formula, space group, case, theory, result, experimental value
CrSi2, Fddd, -, r²SCAN, E_hull 63 meV atom⁻¹; E_coh 4.48 eV per atom; theoretical density 5.18 g/cm³, "CrSi2 (C40, P6222): density 4910 kg/m³, or 4.91 g/cm³"
Au3Zn2In2, "C2/m, monoclinic", -, r²SCAN, imaginary part of the dielectric constant due to interband transitions at 0.5 eV 83; imaginary part of the dielectric constant due to interband transitions at 0.75 eV 54; imaginary part of the dielectric constant due to interband transitions at 1 eV 43; imaginary part of the dielectric constant due to interband transitions at 1.25 eV 32; imaginary part of the dielectric constant due to interband transitions at 1.5 eV 23; imaginary part of the dielectric constant due to interband transitions at 2 eV 15, -
NiRuGe4, "I4/mcm, tetragonal", -, r²SCAN, mean Bader effective charge QB of Ni -0.07 e; mean Bader effective charge QB of Ru -0.50 e; mean Bader effective charge QB of Ge 0.14 e, -
Pb3EuCl8, "R-3m, rhombohedral", -, r²SCAN+rVV10, absolute local spin moment on Eu including SOC 6.76 μB; net spin magnetic moment including spin–orbit interaction 6.88 μB per formula unit, -
Mg2MnF6, P42/mnm, -, r²SCAN+U, minimum magnesium–fluorine bond distance d_min 1.99 Å; minimum manganese–fluorine bond distance d_min 2.09 Å, -
Hf8Co2Pt, C2/m, -, r²SCAN, Bader volume averaged over Hf sites 17.6 Å^3; Bader volume averaged over Co sites 21.3 Å^3; Bader volume averaged over Pt sites 29.9 Å^3, -
MgPd2PtB, "P4/mmm, tetragonal", -, r²SCAN, ⟨ε2^inter⟩ (800–2500 nm) 18, -
Sc2Ni3Cu, "P6_3/mmc, hexagonal", -, r²SCAN, real part of the dielectric constant at a wavelength of 633 nm -13; imaginary permittivity ε″ at 633 nm 27, -
ScCuZn2, "Cmcm, orthorhombic", -, r²SCAN, imaginary part of the dielectric constant due to interband transitions at 3 eV 11; imaginary part of the dielectric constant due to interband transitions at 5 eV 9.7, -
TlHgV2Br8, P1, -, r²SCAN+U+rVV10 shifted to the HSE06 gap, RI at 589 nm (12° from the c axis) 2.12; 589 nm index of refraction with vibration direction approximately normal to (100) 2.11; refractive index for 589 nm light polarised at an angle of 5° to the b-axis 2.50, -
Ba4Pu3MoO12, "P-1, triclinic", -, r²SCAN+U, mean Bader effective charge QB of Ba 1.58 e; mean Bader effective charge QB of Pu 2.38 e; mean Bader effective charge QB of Mo 2.34 e; mean Bader effective charge QB of O -1.32 e, -
ZnTeO3, "Pbca, orthorhombic", -, r²SCAN, elastic stiffness constant C44 14.6 GPa; elastic stiffness constant C55 24.1 GPa; elastic stiffness constant C66 55.8 GPa, -
La3AsN, "C2/m, monoclinic", -, r²SCAN+rVV10, elastic stiffness constant C46 -1.7 GPa, -
CsFe2PuCl8, "C2, monoclinic", -, r²SCAN+U+rVV10 shifted to the HSE06 gap, "n (E ∥ b, λ = 589 nm) 1.69; 589 nm refractive index along an indicatrix axis inclined at 21° to a 1.71; RI at 589 nm (12° from the c axis) 1.74", -
Sr6IrZn, "C2/m, monoclinic", -, r²SCAN+rVV10, electric field gradient Vzz at Zn 0.81 ×10²¹ V/m²; Zn-site field-gradient asymmetry parameter 0.57; absolute value of eQV_zz/h at the zinc nucleus 2.39 MHz; highest pure quadrupole resonance frequency of zinc 0.679 MHz, -
TlZnF6, "R-3, rhombohedral", -, HSE06, calculated bandgap 0.00 eV, -
KLi3Mn4F12, "Im-3, cubic", -, HSE06, calculated bandgap 5.44 eV, -
BaCuAl2, "R3m, rhombohedral", -, r²SCAN, wavelength at the reflectance minimum 430 nm; dip reflectivity R_dip 43 %, -
Tl2ZnNp3O12, P-1, 237Np Mössbauer spectrum, r²SCAN, mean isomer shift δ with respect to NpAl2 -71 mm/s, -
SrRh6Si3As, "P-6m2, hexagonal", -, r²SCAN, real part of the dielectric constant at a wavelength of 633 nm 5.3; imaginary permittivity ε″ at 633 nm 24, -
CaLa2As2, "P4/mbm, tetragonal", -, r²SCAN+rVV10, centre of gravity of the occupied As 4p states with respect to the Fermi energy -2.62 eV, -
Ba6Sb2AsSe, "P2_1/c, monoclinic", -, HSE06, calculated bandgap 0.00 eV, -
Au4ZnBi, "P4/mmm, tetragonal", -, r²SCAN, ρλ product along the least favorable axis 13.3 ×10⁻¹⁶ Ω m², -
ScGa5Al, "P4/mmm, tetragonal", -, r²SCAN, elastic stiffness constant C11 90.7 GPa; elastic stiffness constant C12 49.8 GPa; elastic stiffness constant C13 65.3 GPa; elastic stiffness constant C33 104 GPa; elastic stiffness constant C44 26.7 GPa; elastic stiffness constant C66 0.1 GPa, -